First-principles data

RPBE on r²SCAN geometries gives Re on Ni's site in Ni3Si in Pm-3m (remark: not checked against measurements) a solution energy of Re relative to bulk Re and bulk Ni of 1.50 eV. DD-r²SCAN predicts that Zn_C in cubic diamond (carbon) (net spin 1 μB at charge -1 and 0 μB at charge -2) (remark: such values missed their lab check) has a PL FWHM (0 K, electron capture, initial charge -1) of 0.24 eV and a photoluminescence linewidth at 0 K for recombination of a valence-band hole with the defect in charge state -2 of 0.23 eV. rev-vdW-DF2//r²SCAN+rVV10 gives the reaction GeH3CH3(g) → GeH2CH3* + H* (dissociative adsorption; GeH2CH3 goes to the Si rest atom and H to the Si adatom) at an adatom and the nearest rest atom (bare Si and bare Si) on clean Si(111)-2×2 with adatoms (1.54 nm² cell) (remark: r2SCAN+rVV10 missed its lab check on barriers) an Ea (relative to the adsorbed state) of 0.75 eV, an energy of the transition state above the separated reactants of 0.40 eV, a reverse reaction barrier of 2.31 eV and an energetic span of the reaction path (largest rise from any state to a later one) of 0.75 eV. PBEsol on HSE06 geometries gives Os_Zr in monoclinic zirconia in P21/c, No. 14 (charge +1, spin 3/2, about C1 symmetry, nucleus: Zr with 7 O at 2.04 to 2.35 Å, 3.38 Å from the atom with the most spin) (remark: hardly checked against measurements for such a metal; the isotropic part is numerically unsure by about 3 MHz; the isotropic part lacks core polarization) an a_iso(⁹¹Zr) of -6.50 MHz. r²SCAN with a full core hole gives an O atom (neighbours Zn at 1.94 Å (which has 4 O), Zn at 2.03 Å (3 O), In at 2.11 Å (5 O), Zn at 2.22 Å (5 O); 3.25 Å from the defect) at an O vacancy (charge 0; the missing O was bonded to 3 In and 2 Zn; nearest metals Zn at 1.6 Å, In at 1.9 Å, In at 2.4 Å, Zn at 2.4 Å and In at 2.7 Å) in non-crystalline In-Zn oxide of metal composition In:Zn = 1:2 (remark: such values missed their lab check; a learned potential made the glass; includes a lasting rearrangement of the glass) a defect-induced shift of the same atom's O K-edge onset of -0.73 eV and an O K-edge absorption centroid shift relative to the same atom without the defect of 0.19 eV. r²SCAN ΔSCF predicts that an O atom (neighbours Ga at 1.84 Å (which has 4 O), In at 2.02 Å (4 O), In at 2.25 Å (4 O); 3.62 Å from the defect) at an O vacancy holding one H (charge -1; as H on metal; the missing O was bonded to 1 In and 2 Ga; nearest metals Ga at 1.6 Å, In at 1.7 Å, Ga at 2.1 Å, Ga at 3.2 Å and Ga at 3.8 Å) in non-crystalline In-Ga oxide of metal composition In:Ga = 1:2 (remark: not checked against measurements; a learned potential made the glass; metals trap two of the electrons, and in HSE06 such forms are almost never as stable as charge +1; without the cell's charged background, about 0.2 eV higher per unit of positive charge) has a ΔBE(O 1s) relative to the O mean in the defect-free film of -0.18 eV. r²SCAN+rVV10 predicts that one Ca atom on free-standing graphene with a six-atom hole (one ring) whose 6 rim atoms each carry one F (where it lands) (remark: the spin state depends on the k-mesh) has a μ_Ca (Hirshfeld) of 0.00 μB and a total magnetization of 0.0 μB. rev-vdW-DF2 predicts that Si3H8* + Br* → SiH3SiH2SiH2* + HBr* on the Si-terminated (10-11) surface of hexagonal MoSi2 (remark: this method missed its lab check; the surface itself rearranges) has an E_act vs. separately adsorbed reactants of 1.77 eV.